First-principles data

With LAK on r2SCAN geometries, we obtain for an H atom (neighbours Zn at 1.84 Å (which has 3 O), In at 1.94 Å (5 O), Zn at 1.97 Å (3 O); nearest O at 2.73 and 2.74 Å) at an O vacancy holding two H (charge +2; as one H on metal and a hydroxyl; the missing O was bonded to 1 In and 3 Zn; nearest metals Zn at 1.9 Å, In at 1.9 Å, Zn at 2.0 Å, Zn at 3.1 Å and Zn at 3.2 Å) in amorphous InGaZnO$_{4}$ with a low mass density of 4.75 g cm⁻³ (remark: such values missed their lab check, which had only other elements; a learned potential made the glass; the sign means little, as η is near 1) a ²H QCC (C_Q) of 0.040 MHz and a η$_{Q}$ of 0.97.